Simulation summary

With SevenNet-l3i5 (machine-learned potential), we obtain for Mg3Cu2O5 in I4/mmm (remark: without LO-TO splitting) an ω_max(Γ) of 543 1/cm.
With PET-OMat-S (machine-learned potential), we obtain for Na2NiCl4 in I4_1/amd (under biaxial strain of +4.5% in the (001) plane) an E_strained − E_unstrained of 8.779 meV atom⁻¹ and a mean in-plane normal stress in the tension-positive convention of 1.413 GPa.
With CHGNet 0.3.0 (machine-learned potential), we obtain for MgSi2 in R-3m (uniaxial [0001] strain of -0.8%) an E_strained − E_unstrained of 0.315 meV atom⁻¹ and an axial stress under uniaxial loading (tensile positive) of -0.620 GPa.
With PBE+D3(BJ), we obtain for NbWS3Se in P3m1 a mean density of states in a window of roughly ±0.2 eV centred on EF of 0.451 states/eV per atom, an isotropically averaged Drude plasma energy of 2.319 eV, an intraband plasma frequency ωp (E ∥ ab) of 2.716 eV, an intraband plasma frequency ωp (E ∥ c) of 1.175 eV, an orientation-averaged ρλ product of 27.50 10⁻¹⁶ Ω m² and a basal-plane ρλ of 19.77 10⁻¹⁶ Ω m².